Computed values

## amorphous SiO2 with 4.1 OH per nm², C atom (in C8H25MoN4; bonded to 3 H and N; one of 8 alike) of reacted Mo(NMe2)4 (turned into C8H25MoN4 (with H from the slab, on O)), coverage 0.69 per nm²
r2SCAN+rVV10 results
remark: one small patch, and a learned potential made the glass; the surface is metastable, as it has a lower form; other products may be lower
minimum bond distance r_min(C–H): 1.09 Å
C-H bond length (max): 1.10 Å
C–N bond length: 1.45 Å
height relative to the topmost heavy atom of the surface before adsorption: 2.2 Å